We ran r2SCAN+rVV10 on a surface Ti atom (bonded to 8 Si, and to O of the adsorbate; 0.1 Å above the adsorbate-free surface's top heavy atom) beside reacted SiMe3(OMe) (split into C3H9Si (on Si and Ti) and CH3O (on Ti)) on clean C54 TiSi2(001) surface (coverage 0.64 per nm²) (remark: the thin slab distorts; the surface is metastable, as it has a lower form; other products may be lower) and found that its shortest bond length Ti-Si is 2.64 Å, its longest bond length Ti-Si is 2.96 Å and its bond length Ti-O (to the adsorbate) is 1.81 Å.